HSE06 run on rutile-type CaBr2 (P42/mnm), (001) surface, 6.6 Å film finished: conduction band minimum below the vacuum level = 1.90 eV